Calculations on ordered Sn<sub>0.5</sub>Ge<sub>0.5</sub>Te in P4/mmm, No. 123 with vdW-DF3-opt2 yield a density ρ of 6.28 g/cm³, an E<sub>compound</sub> − E<sub>competing</sub> phases of 40 meV atom⁻¹ and a D(E<sub>F</sub>) of 0.03 per eV per atom.
With r²SCAN, we obtain for NiCr<sub>2</sub>Se<sub>2</sub>S<sub>2</sub> in C2/m, No. 12 a density ρ of 5.22 g/cm³ and a cohesive energy E<sub>c</sub> of 4.00 eV atom⁻¹.
Calculations on LiCaYN2 in P3m1 with r2SCAN+rVV10 yield a density ρ of 3.77 g/cm³, an E<sub>compound</sub> − E<sub>competing</sub> phases of 82 meV atom⁻¹ and a cohesive energy E<sub>c</sub> of 4.77 eV atom⁻¹.
With r²SCAN, we obtain for TiAl<sub>2</sub>Si in I-4m2, No. 119 a density ρ of 3.70 g/cm³, a cohesive energy E<sub>c</sub> of 4.55 eV atom⁻¹ and a D(E<sub>F</sub>) of 0.222 per eV per atom.
With r²SCAN, we obtain for ThBeBH in P3m1, No. 156 a density ρ of 8.40 g/cm³, an E<sub>compound</sub> − E<sub>competing</sub> phases of 100 meV atom⁻¹ and a cohesive energy E<sub>c</sub> of 4.93 eV atom⁻¹.
In experiments on Sb (R-3m), the density is 6.7 g/cm³ (cast) and the cohesive energy is 262 kJ/mol (heat of atomization). Calculations on Sb (antimony) in Pm-3m, No. 221 (spin-restricted) with r2SCAN+rVV10 yield a density ρ of 6.97 g/cm³, a cohesive energy E<sub>c</sub> of 2.75 eV atom⁻¹ and a D(E<sub>F</sub>) of 0.461 per eV per atom.
Calculations on Sc<sub>2</sub>C (discandium carbide) in P-3m1, No. 164 with r²SCAN yield a density ρ of 3.12 g/cm³ and a D(E<sub>F</sub>) of 0.68 per eV per atom.
With r²SCAN, we obtain for Li<sub>3</sub>Cu<sub>2</sub>SbO<sub>6</sub> in Fddd, No. 70 a density ρ of 5.26 g/cm³, an E<sub>compound</sub> − E<sub>competing</sub> phases of 47 meV atom⁻¹ and a cohesive energy E<sub>c</sub> of 4.22 eV atom⁻¹.
With r²SCAN, we obtain for Cd<sub>6</sub>Ti<sub>6</sub>TeO<sub>20</sub> in P1, No. 1 a density ρ of 6.15 g/cm³, an E<sub>compound</sub> − E<sub>competing</sub> phases of 59 meV atom⁻¹ and a cohesive energy E<sub>c</sub> of 5.20 eV atom⁻¹.
With r²SCAN, we obtain for Lu2Hf2TaAg3 in P4/mmm a density ρ of 12.06 g/cm³, an E<sub>compound</sub> − E<sub>competing</sub> phases of 77 meV atom⁻¹, a cohesive energy E<sub>c</sub> of 4.86 eV atom⁻¹ and a D(E<sub>F</sub>) of 0.75 per eV per atom.
Calculations on BaAlSiBi in I4/mmm, No. 139 with r²SCAN yield a density ρ of 5.75 g/cm³, an E<sub>compound</sub> − E<sub>competing</sub> phases of 90 meV atom⁻¹, a cohesive energy E<sub>c</sub> of 3.63 eV atom⁻¹ and a D(E<sub>F</sub>) of 0.20 per eV per atom.
Calculations on Cu<sub>2</sub>Ga<sub>2</sub>Te<sub>3</sub>Se in C2, No. 5 with r²SCAN yield a density ρ of 5.84 g/cm³, an E<sub>compound</sub> − E<sub>competing</sub> phases of 12 meV atom⁻¹ and a cohesive energy E<sub>c</sub> of 3.24 eV atom⁻¹.